First-principles data

| Crystal | Space group | Theory | avg. distance from Pd to its 12 NNs [angstrom] |
|---|---|---|---|
| orthorhombic IrPd5Mo2 | Amm2 | r2SCAN meta-GGA | 2.759 |